Computed values

P-for-Ru substitution in amorphous Ru80P20, mean across local environments, one per site / PBEsol on r²SCAN geometries (remark: not checked against measurements; a learned potential made the glass; some hops end in hardly any well; sites were chosen for an easy hop of the host's atom) / migration energy for exchange with a neighbouring Ru vacancy 0.52 eV
Si on Ru's site in amorphous Ru46W28N26, mean over sites / PBEsol on r²SCAN geometries (remark: not checked against measurements; a learned potential made the glass; only 2 sites gave a value; sites were chosen for an easy hop of the host's atom) / migration energy for exchange with a neighbouring Ru vacancy 0.53 eV